Computed values

crystal  case  theory  remark  result
clean amorphous HfO<sub>2</sub> after replacing O with 2 Cl at 5.0 nm⁻²  recoil ejection of HfCl4 from the surface, Hf at z<sub>top</sub> − 1.94 Å (z<sub>top</sub> = highest atom), HfCl<sub>4</sub> kicked as one unit along the outward normal with its shared ligands, bonded to the surface via 1 Hf-O, 1 Hf-Cl and 1 Cl-Hf, A = 1.19 nm², T = 0 K  r2SCAN meta-GGA  not checked against measurements; a learned potential made the glass  frozen-fragment dissociation energy for loss of neutral HfCl<sub>4</sub> 3.89 eV
H-Si(100)(2×1) with one Si-H bond on each dimer atom  recoil ejection of SiH from the surface, 1.18 nm² cell at 0 K, SiH group kicked as a whole at 50° from the outward normal and a random open azimuth, 3 Si-Si bonds to the surface, its Si 1.39 Å below the highest atom  HSE06 on r2SCAN geometries  the same calculation in r2SCAN missed its lab check on differences between elements' cohesive energies  frozen-fragment dissociation energy for loss of neutral SiH 7.18 eV
initially clean Al(111) with 3.6 Br atoms added per nm²  recoil ejection of Br from the surface, 0.83 nm² slab at 0 K, outermost Br launched along the outward normal, 1 bond to substrate Al  RPBE on r2SCAN geometries  the same calculation in r2SCAN missed its lab check on differences between elements' cohesive energies  frozen-geometry removal energy E<sub>rem</sub> of neutral Br 2.75 eV